Computed values

formula, symmetry, system, functional, remark, E_surf [J/m^2]
BaAgBi, P63/mmc, "(11-20) surface, 9.8 Å film", WC, doubtful: it includes the strain energy of another functional's geometry, 0.7
ZnZr2N (001), Cmcm, film 6.6 angstroms in thickness, HISS, doubtful: it includes the strain energy of another functional's geometry, 1.8